Task: estimate the PBEsol on r2SCAN+rVV10 geometries result for a freestanding (010)-oriented ZrO2 thin film 6 cation layers thick, cut from the ferroelectric orthorhombic Pca2_1 phase (polar axis c, 2×1 cell, bare, doped with 2 N for O and 1 O vacancy per 54 Å² cell, dopants in the outermost cation layer) (remark: not checked against measurements).
Answer: dissolution energy of N from NH3 with formation of H2O 2.314 eV per N and dopant-induced shift in the vacuum-level step ΔE_vac (dopant side minus far side) -0.97 eV

Task: estimate the optB86b-vdW on r2SCAN geometries result for Na migration by the vacancy mechanism in Ti3SiC2 (P63/mmc) (on Si's site, paired with a vacancy of Si) (remark: the same calculation in r2SCAN missed its lab check; diffusion in real samples may be far faster).
Answer: activation energy of diffusion with equilibrium vacancies, referenced to bulk Si 3.24 eV

Q: What does optB88-vdW//rev-vdW-DF2 give for the reaction Ir(MeCp)(chd)* → Ir(MeCp)* + chd* on Ir(211) precovered with 5.5 H per nm² (1.82 nm² cell, chd: 1,3-cyclohexadiene) (remark: the same calculation in rev-vdW-DF2 missed its lab check on clean surfaces' barriers)?
A: The apparent activation energy relative to the gas-phase reactant is -3.03 eV.

Q: What does PBEsol on r2SCAN geometries give for Hf migration by the vacancy mechanism in RuSi (Pm-3m) (on Si's site, paired with a vacancy of Si) (remark: not checked against measurements)?
A: The vacancy–solute binding energy, positive for attraction is 0.16 eV.

Task: estimate the ωB97M-V/C-PCM//B3LYP-D4 result for Nb–O bond cleavage in NbO(OH)2-ONbO(OH)2 (a cluster model of Nb2O5) by HF2⁻ in aqueous solution (3 additional explicit water molecules, 1 M etchant, pathway in which the metal first binds the incoming group) (remark: this method missed its lab check; rough, as its top isn't a saddle; the metal has fewer neighbors than in many solids, so may react far more easily than its film; the metal may hold too few waters; ωB97M-V's barriers on metals are below measured ones; forms with a further bridge, which can be much lower, were left out).
Answer: log10 of the pseudo-first-order Eyring rate constant per bond in s⁻¹ at 25 °C and 1 mol/L etchant 1.6

Task: estimate the HSE06 result for O-site N near the a-Al2O3/a-InGaZnO4 interface (site with 2 Ga, 1 In and 1 Zn neighbors in amorphous InGaZnO4, 6.6 Å away from interface 2) (remark: one site in one model; one charge is only metastable; the glass itself may hold the carrier; includes a wider rearrangement of the stack; not converged with the cell's size; an unsure charge correction; this method missed its lab check).
Answer: E(+4/+3) − EV, with EV of amorphous InGaZnO4 2.74 eV, (+4/+3) charge transition level below the CBM of amorphous InGaZnO4 -0.12 eV, E(+4/+3) − EV, with EV of amorphous Al2O3 2.68 eV and (+4/+3) charge transition level below the CBM of amorphous Al2O3 2.76 eV

Q: What does rev-vdW-DF2//r2SCAN+rVV10 give for the etch step (*Si)3SiBr + Cl(g) → Si-Cl-Si, with the radical bridging the two atoms whose bond has parted (Cl• breaking the Si-Si back bond) on Si(111), with one Br on each top Si atom (1.15 nm² cell) (remark: r2SCAN+rVV10 missed its lab check on barriers; a higher saddle may lie on the way; a lower path may exist; any barrier to the etchant's arrival is left out; semilocal DFT tends to lower or remove radicals' barriers; the gas has taken charge in one state, which semilocal DFT tends to put too low; the saddle covers only a later part of the step)?
A: The activation barrier relative to the adsorbed state is 1.04 eV.

Task: estimate the r2SCAN molecular dynamics result for the recoil ejection of Cl from the surface of initially bare Ge(100), with buckled dimers (p(2×2)), then modified (added HCl: 3.1 per nm²) (kick along the outward normal to the Cl atom, which has 1 Cl-Ge bond to the surface and is outermost, 1.28 nm² cell at 0 K) (remark: this method missed its lab check on differences between elements' cohesive energies).
Answer: recoil ejection threshold 3.96 eV and threshold recoil energy divided by the unrelaxed removal energy 1.09

Q: What does r2SCAN with a full core hole give for an O atom (neighbours Zn at 1.96 Å (which has 4 O), In at 2.18 Å (5 O), In at 2.19 Å (6 O), In at 2.20 Å (5 O); 2.42 Å from the defect) at an O vacancy (charge +2; the missing O was bonded to 2 In and 2 Zn; nearest metals Zn at 2.1 Å, In at 2.4 Å, Zn at 2.5 Å, In at 2.7 Å and In at 3.2 Å) in amorphous In-Zn oxide (In:Zn = 2:1) (remark: such values missed their lab check; a learned potential made the glass)?
A: The defect-induced shift of the same atom's O K-edge onset is -0.43 eV and the O K-edge XAS centroid shift vs. the same atom in the defect-free structure is -0.07 eV.

Task: estimate the DD-r2SCAN result for Tc substituting for Si in beta-Si3N4 (P6_3/m) (M_tot = 2 μ_B at q = +1, M_tot = 1 μ_B at q = 0) (remark: such barriers missed their lab check, and real ones can be far lower).
Answer: classical thermal barrier for hole capture from the 1D configuration-coordinate model, starting charge state 0 1.12 eV and Marcus barrier height for hole trapping at the defect with charge 0 1.03 eV

Task: estimate the DD-PBE0 on HSE06 geometries result for Al on In's site next to Mg on In's site in bixbyite In2O3 (Ia-3) (charge 0, spin 1/2, on the In site with 6 O at a mean 2.18 Å and the In site with 6 O at a mean 2.19 Å, about C1 symmetry) (remark: a lower, rearranged state exists).
Answer: total spin population on the Al atoms -0.01 electrons, total spin population on the In atoms -0.01 electrons, total spin population on the Mg atoms 0.00 electrons and total spin population on the O atoms 1.03 electrons

Task: estimate the HISS result for hydrogen interstitial near the interface between orthorhombic HfO2(100) and amorphous Al2O3 (1.5 Å into the orthorhombic HfO2 from interface 1, bonded to 1 Hf + 1 O at charge +1, bonded to 2 Hf at charge -1) (remark: one site in one model; shallow levels aren't counted).
Answer: most stable charge state for EF at the valence band maximum of orthorhombic HfO2 1 e and most stable charge state for EF at the conduction band minimum of orthorhombic HfO2 -1 e